{"compound": "tetragonal Al₃Hf", "space_group": "I4/mmm", "system": "tetragonal D0_22, Hf excess of 0.2 at.%", "method": "RPBE + transition-state theory with r2SCAN vibrations", "remark": "the same calculation in r2SCAN missed its lab check on diffusion in compounds; a lower path may exist", "local Arrhenius slope −kB ∂ln D/∂(1/T) at 300 °C for net-transport, non-tracer D of Al within the basal plane [eV]": 2.27, "log10 D of Al (D in cm²/s, net transport, not tracer) at 100 °C, perpendicular to the c axis": -32.1, "log10 D of Al (D in cm²/s, net transport, not tracer) at 300 °C, perpendicular to the c axis": -21.5, "log10 D of Al (D in cm²/s, net transport, not tracer) at 400 °C, perpendicular to the c axis": -18.5}
{"compound": "orthorhombic Al₆Re", "space_group": "Cmcm", "system": "0.2 at.% Al-rich", "method": "PBEsol + transition-state theory with r2SCAN vibrations", "remark": "the same calculation in r2SCAN missed its lab check on diffusion in compounds; a lower path may exist", "activation energy for net-transport (non-tracer) diffusion of Al along the c axis at 300 °C [eV]": 1.58, "log10 of the mass-transport (non-tracer) diffusion coefficient of Al along the c axis in cm²/s at 100 °C": -23.4, "log10 of the mass-transport (non-tracer) diffusion coefficient of Al along the c axis in cm²/s at 300 °C": -16.0, "log10 of the mass-transport (non-tracer) diffusion coefficient of Al along the c axis in cm²/s at 400 °C": -13.9}